compound  symmetry  theory  remark  aggregate shear-wave velocity VS [km/s]  θD^el [K]
CdSc2SeTe3  P1  DFT-PBEsol  -  1.200  124.7
Au2InAlS2Se2  C2  DFT-PBEsol  -  1.238  144.8
SrScAgTe3  Cmcm  hybrid DFT (HSE06)  -  1.696  183.5
Rb2NaLiZn2O4  Cm  DFT-PBEsol  -  2.364  317.0
IrInS  Pmn2_1  SOGGA  -  2.637  335.1
ordered Ta3.5Nb0.5Pt  Amm2  MACE-MPA-0 (machine-learned potential)  -  1.871  241.5
Na2Ni2PdSe4  C2/m  DFT-PBEsol  -  1.309  160.4
Cr5S4  I4/m  DFT-PBEsol  not the ground state  3.991  564.3